| Crystal | Symmetry | Theory | Result |
|---|---|---|---|
| TaCrCo | Amm2 | r2SCAN | ρλ along the worst axis 17.2 ×10⁻¹⁶ Ω m²; spin polarization P of the electric current 8 % |
| Li6Pt2Cu | R-3m | r2SCAN | ρλ along the worst axis 18.8 ×10⁻¹⁶ Ω m² |
| SmMgIn | P$\bar{6}$2m | r2SCAN | ρλ along the worst axis 175 ×10⁻¹⁶ Ω m² |
| Ti$_3$MoAl | Cmcm | r2SCAN | ρλ along the worst axis 19.7 ×10⁻¹⁶ Ω m² |
| V2Co3B2 | Cmmm | r2SCAN | ρλ along the worst axis 18.3 ×10⁻¹⁶ Ω m²; spin polarization P of the electric current 18 % |
| CaLa2YSe4 | P2/m | r2SCAN+rVV10 | ρλ along the worst axis 20.0 ×10⁻¹⁶ Ω m² |
| SrFeIrP$_2$ | I$\bar{4}$m2 | r2SCAN | ρλ along the worst axis 27.8 ×10⁻¹⁶ Ω m² |
| Ca2TiIr3Ge4 | P-4m2 | r2SCAN | ρλ along the worst axis 44.5 ×10⁻¹⁶ Ω m² |
| Sc$_2$Nb$_3$Ge$_4$ | P2$_1$/c | r2SCAN | ρλ along the worst axis 31.7 ×10⁻¹⁶ Ω m² |
| ScCo$_6$Ge$_4$ | P$\bar{6}$m2 | r2SCAN | ρλ along the worst axis 43.8 ×10⁻¹⁶ Ω m² |
| ScMg$_5$In$_2$ | Amm2 | r2SCAN | ρλ along the worst axis 17.7 ×10⁻¹⁶ Ω m² |
| Y$_2$MnFe | R3m | r2SCAN+rVV10 | ρλ along the worst axis 66.5 ×10⁻¹⁶ Ω m²; spin polarization P of the electric current 13 % |
| Co$_2$MnIn | P4/mmm | r2SCAN | ρλ along the worst axis 71.7 ×10⁻¹⁶ Ω m² |
| Ni$_2$Rh$_3$Cu | C2/c | r2SCAN | ρλ along the worst axis 13.0 ×10⁻¹⁶ Ω m²; spin polarization P of the electric current 1 % |
| Mg$_2$Pd$_3$P$_2$ | C2/m | r2SCAN | ρλ along the worst axis 26.8 ×10⁻¹⁶ Ω m² |
| EuPd2Si2 | I4/mmm | r2SCAN | ρλ along the worst axis 13.4 ×10⁻¹⁶ Ω m² |
| La$_2$Pd$_5$Ge | I4mm | r2SCAN | ρλ along the worst axis 125 ×10⁻¹⁶ Ω m² |
| Ni4GaP | Pmc21 | r2SCAN | ρλ along the worst axis 33.1 ×10⁻¹⁶ Ω m² |
| TiMnCo$_2$Ir$_2$In$_2$ | P$\bar{4}$m2 | r2SCAN | ρλ along the worst axis 39.6 ×10⁻¹⁶ Ω m²; spin polarization P of the electric current 37 % |
| YFeGe | I4/mmm | r2SCAN | ρλ along the worst axis 29.7 ×10⁻¹⁶ Ω m²; spin polarization P of the electric current -21 % |
| Ca$_3$PtAg$_2$ | Cmmm | r2SCAN | ρλ along the worst axis 13.7 ×10⁻¹⁶ Ω m² |
| Nb$_2$Co$_3$Pt$_2$ | C2/m | r2SCAN | ρλ along the worst axis 23.1 ×10⁻¹⁶ Ω m²; spin polarization P of the electric current 13 % |
| TiVPt$_2$ | P4/mmm | r2SCAN | ρλ along the worst axis 17.1 ×10⁻¹⁶ Ω m² |
| Ca$_3$AuIn$_3$Sn$_2$ | P$\bar{6}$2m | r2SCAN | ρλ along the worst axis 44.6 ×10⁻¹⁶ Ω m² |